Calculated properties

| formula | symmetry | system | functional | remark | result |
|---|---|---|---|---|---|
| Nb3Au2 | I4/mmm | W substituting for Nb (next to 2 Au and 12 Nb), 16.7% W | LDA (VWN) | - | electronic density of states near the Fermi level (within about 0.4 eV) 0.606 states/eV per atom |
| Zr4CoNi3 | Pmm2 | W substituting for Zr (next to 4 Co and 3 Ni), 1 in 16 | PBEsol | - | electronic density of states near the Fermi level (within about 0.4 eV) 0.773 states/eV per atom |
| δ-SnAu | - | Si-on-Sn substitution (Si(Sn)), 4.17% Si substitution | HSE06 | doubtful | electronic density of states near the Fermi level (within about 0.4 eV) 0.369 states/eV per atom |
| PtRh3Te8 | #12 | neutral Rh on the Te site (Rh(Te)) (site 1 of 3), 36-atom simulation cell | r²SCAN | - | electronic density of states near the Fermi level (within about 0.4 eV) 0.537 states/eV per atom |
| Pd4Sc5Si6 | #12 | - | HISS+SOC | - | electronic density of states near the Fermi level (within about 0.4 eV) 0.200 states/eV per atom |
| AuPdV2S4 | #164 | Sn-on-vanadium substitution (Sn(V)), 1/8 substitution | rev-vdW-DF2 | - | electronic density of states near the Fermi level (within about 0.4 eV) 0.448 states/eV per atom; spin polarization near the Fermi level -4.10 %; net spin magnetisation per cell 1.46 Bohr magnetons; highest spin magnetic moment among all atomic sites 0.451 Bohr magnetons |
| Ga2CuPtY | #129 | Sc-on-Y substitution (Sc(Y)), 1/6 substitution | vdW-DF2 | - | electronic density of states near the Fermi level (within about 0.4 eV) 0.540 states/eV per atom |
| Ag2Cu | C2/m | - | HSE06 | - | electronic density of states near the Fermi level (within about 0.4 eV) 0.246 states/eV per atom |